First-principles data

| crystal | system | theory | remark | excess energy per surface area (mean of both faces, relative to the crystal and free NH3 at 0 K) [J/m²] | energy relative to the bulk monoclinic (P21/c) phase and free NH3 at 0 K [meV per cation] |
|---|---|---|---|---|---|
| freestanding (001)-oriented Hf0.5Zr0.5O2 thin film 6 cation layers thick, cut from the ferroelectric orthorhombic Pca2_1 phase | slab with 1 NH3 taken up per side in a 26 Å² cell, c as the polar axis, Hf planes alternating with Zr planes, positive/negative faces defined as cut | LDA on r2SCAN+rVV10 geometries | not checked against measurements; the film left that phase as it relaxed, and what it became depends on the search | 0.715 | 240.6 |